Computed values

r²SCAN+rVV10 with HSE06 band edges run on C16H6O8Pb2 (C2/m), O vacancy, site 8j at 0.12 0.13 0.33 finished: trap level E_t − E_v (2+/1+) = 0.51 eV, trap depth E_c − E_t (2+/1+) = 2.75 eV, trap level E_t − E_v (1+/0) = 1.21 eV, donor ionization energy (1+/0) = 2.04 eV, acceptor ionization energy (0/1−) = 2.76 eV, trap depth E_c − E_t (0/1−) = 0.50 eV
DD-RSH-CAM run on α-Si3N4, Ca-on-Si substitution (Ca_Si), 6c lattice site at (0.08, 0.51, 0) in reduced coordinates (remark: further charges may be stable) finished: 0–0 transition energy for electron capture starting from charge state -1 = 3.68 eV, relaxation energy for electron capture in charge state -1 = 1.02 eV, average phonon energy for electron capture in charge state -1 = 91 meV, lower bound on the Huang–Rhys factor S for electron capture in charge state -1 = 11.2, classical electron capture barrier for charge state -1 = 1.72 eV, peak photon energy emitted if electron capture by the -1 charge state is radiative = 2.65 eV
r²SCAN with HSE06 band edges run on brannerite-type CdV2O6 (C2/m), N on O's site, site 4i at 0.33 0 0.87 finished: 0–0 transition energy for electron capture starting from charge state 0 = 2.03 eV, relaxation energy for electron capture in charge state 0 = 0.96 eV, average phonon energy for electron capture in charge state 0 = 67 meV, lower bound on the Huang–Rhys factor S for electron capture in charge state 0 = 14.4, classical electron capture barrier for charge state 0 = 0.30 eV, peak photon energy emitted if electron capture by the 0 charge state is radiative = 1.07 eV
r²SCAN run on ScAlN2(100) (#26), AlN-terminated, with ScN beneath, from the bulk band edges finished: electron affinity (EA) = 2.8 eV
HSE run on AgMg2GaTe4 (#121), Ga vacancy (V_Ga) finished: trap level E_t − E_v (0/2−) = 1.18 eV, trap depth E_c − E_t (0/2−) = 1.00 eV, trap level E_t − E_v (2−/3−) = 1.58 eV, trap depth E_c − E_t (2−/3−) = 0.59 eV
r²SCAN run on SrMgGa3(112) (#119), Ga-terminated, with SrMgGa beneath finished: γ_surf = 0.8 J/m2
r²SCAN run on Ba2IrPtIn4(001) (#38), Ba-terminated, with 2 In and Pt beneath finished: E_vac − E_F = 2.1 eV
r²SCAN run on Cu2IrO5 (C2/c), (100) surface, ending in O over Cu finished: mean in-plane tensile surface stress = 3.7 N/m
r²SCAN with HSE06 band edges run on BaSi6ON8 (#44), C-on-N substitution (C_N), Wyckoff position 4d (0, 0.31, 0.81) (remark: further charges may be stable) finished: emission FWHM at 300 K for electron capture in charge state 0 = 0.69 eV
HSE run on monoclinic ZrO2, interstitial H (H_i) diffusion, 1+ charge state (remark: this method missed its lab check) finished: migration barrier in the (1 0 0) plane = 0.47 eV
HSE run on beta-Ga2O3 (C2/m), Sn on Ga's site next to a vacancy of Ga (remark: Sn_Ga–v_Ga can rearrange into a lower defect; v_Ga can rearrange into a lower defect) finished: binding energy (Sn_Ga^{1+} + V_Ga^{1-} → (Sn_Ga-V_Ga)^{0}, energy released on pairing) = 0.84 eV, binding energy (Sn_Ga^{1+} + V_Ga^{3-} → (Sn_Ga-V_Ga)^{2-}, energy released on pairing) = 1.54 eV
r²SCAN run on B2 NiAl, dilute Ag solute (remark: it replaces Al; with a chemical potential of -1.14 eV for the replaced atom) finished: solution enthalpy referenced to the pure solute element = 0.82 eV
r²SCAN run on cubic LaTiO3 (Pm-3m), (210) surface, ending in LaO over TiO2 and, on the other side, ending in TiO2 over LaO finished: surface energy γ̄ (mean of top and bottom surfaces) = 1.36 J/m2, isotropic part of the mean tensile surface stress = 1.9 N/m
HSE run on InP, Be–Be defect pair (Be_In–Be_In) finished: total magnetization for charge state q = -2 = 0 Bohr magnetons
r²SCAN run on ScZr4Se8 (#166), neutral Zr vacancy (V_Zr), 3b lattice site, (x, y, z) = (0, 0, 0.5), Zr-rich chemical potential limit finished: energy of formation = 2.0 eV
r²SCAN+rVV10 with HSE06 band edges run on rock salt SrS, N-on-S substitution (N_S) finished: zero-phonon line (ZPL) for hole capture at q = -1 = 1.84 eV, Franck-Condon shift d_FC for capture of a hole by a center of charge -1 = 0.72 eV, mean phonon energy ħω for hole capture at q = -1 = 22 meV, lower bound on the electron–phonon coupling strength (Huang–Rhys S) for hole capture at defect charge -1 = 32.4, classical hole capture barrier (q = -1) = 0.44 eV, emission maximum assuming radiative hole capture by a center of charge -1 = 1.12 eV